Computed values

## C9H17NO3 [P-1]
r²SCAN+rVV10 results
E_f: -0.35 eV atom⁻¹

## Ce2 S5 Sn1 [Pbam]
r²SCAN results
density of states at the Fermi level: 0.19 per eV per atom